Computed values

Q: What does GGA-PBEsol give for a Fe3 Mn1 Pd1 Pt1(110) slab [Pmm2, No. 25] (6.4 Å thick film)?
A: The mean density of states in a window of roughly ±0.2 eV centred on E_F is 1.098 states/eV per atom, the spin polarization near E_F is -41.72 % and the largest on-site spin moment is 3.654 μB.

Q: What does PET-OMat-S (machine-learned potential) give for a neutral Co interstitial in HfCoAl2 [P4/mmm] (32-atom cell, from the pure elements)?
A: The formation energy E_f is 2.33 eV.

Q: What does PET-OMAD-S (machine-learned potential) give for Al3 Cu2 [C2/m, No. 12]?
A: The volume is 13.8 Å3/atom.

Q: What does HISS give for an In1 Mg3 Pd2(110) slab [P4/mmm, No. 123] (8.7 Å thick film)?
A: The work function Φ is 4.03 eV.

Task: estimate the HISS result for an As2 In3 Sb1(110) slab [Cmc21, No. 36] (8.6 Å thick film).
Answer: E_vac − E_VBM 5.53 eV

Task: estimate the rVV10 result for a sheet of Y2GeCl2 [R-3m] (3 layers).
Answer: CBM depth below vacuum 4.32 eV

Task: estimate the GGA-PBEsol result for a Cu1 Ni1 Ru2(110) slab [P4/mmm, No. 123] (5.4 Å thick film).
Answer: surface energy per unit area 2.77 J m-2

Task: estimate the GGA-PBEsol result for an Au6 Cr1 Pd2(001) slab [C2/m, No. 12] (18.2 Å thick film) (remark: not the ground state).
Answer: work function Φ 5.21 eV

Task: estimate the rVV10 result for As substituting for S (site 5 of 5) in Zr4S5SeTe2 [Pm] (1 in 15).
Answer: mean density of states in a window of roughly ±0.4 eV centred on E_F 0.181 states/eV per atom

Task: estimate the PET-OMat-S (machine-learned potential) result for Ag1 As2 Au1 Ba2 [P-6m2, No. 187] (remark: without LO-TO splitting).
Answer: highest phonon wavenumber at q = 0 (without LO–TO splitting) 149 cm-1

Task: estimate the MACE-MPA-0 (machine-learned potential) result for Bi3 Sb1 Sc6 Te2 [C2, No. 5].
Answer: volume 26.5 Å3/atom

Q: What does SCAN+rVV10 give for Pb3SeTe2 [P4/nmm]?
A: The theoretical band gap E_g is 0.63 eV.

Q: What does r²SCAN+SOC give for Au substituting for Zn in Ca2Mg3Zn [R-3m] (1 in 4)?
A: The mean density of states in a window of roughly ±0.4 eV centred on E_F is 0.600 states/eV per atom.

Q: What does DFT-LDA give for a neutral Ga vacancy (site 2 of 2) in InGa2Al3P6 [P3m1] (48-atom cell, from the pure elements) (remark: doubtful: it includes the strain energy of another functional's geometry)?
A: The formation energy E_f is 4.39 eV.

Task: estimate the GGA-PBEsol result for an Ag2 Ca1 Ga1(10-10) slab [R-3m, No. 166] (7.8 Å thick film).
Answer: work function Φ 3.66 eV

Task: estimate the r²SCAN result for a (100) surface slab of In3 Pd2 (approximately 11 Å thick, with Tl on the outermost In sites).
Answer: work function Φ 4.22 eV

Q: What does r²SCAN+SOC give for a Pd2 Sb1 Sr1(001) slab [Pnma, No. 62] (9.5 Å thick film)?
A: The mean density of states in a window of roughly ±0.2 eV centred on E_F is 0.440 states/eV per atom.

Task: estimate the r²SCAN+SOC result for Tl substituting for In (site 2 of 4) in RhIn5 [Pmma] (1 in 20).
Answer: mean density of states in a window of roughly ±0.4 eV centred on E_F 0.341 states/eV per atom

Task: estimate the r²SCAN result for Cl1 Co1 F1 [P21/m, No. 11] (remark: doubtful: it includes the strain energy of another functional's geometry).
Answer: ΔH_f -1.59 eV atom⁻¹

Task: estimate the HSE result for AgHgSCl [Pmma].
Answer: ΔH_f -0.45 eV atom⁻¹

Task: estimate the MACE-MPA-0 (machine-learned potential) result for V_As^0 (site 5 of 5) in ordered GaP0.375As0.625 [Cm, No. 8] (relative to the pure elements, supercell of 32 atoms).
Answer: formation energy E_f 2.70 eV

Q: What does AM05 give for Pb_Mg in Cu5 Mg1 [F-43m, No. 216] (1 out of 4) (remark: doubtful: it includes the strain energy of another functional's geometry)?
A: The ΔE_sub is 1.01 eV.

Task: estimate the AM05 result for a Ge1 Mg1 V1(100) slab [P4/nmm, No. 129] (7.6 Å thick film) (remark: doubtful: it includes the strain energy of another functional's geometry).
Answer: surface energy per unit area 1.69 J m-2

Q: What does r²SCAN give for a neutral Nb vacancy in NbTi2Si3C6 [P3m1] (48-atom cell, from the pure elements)?
A: The formation energy E_f is 3.78 eV.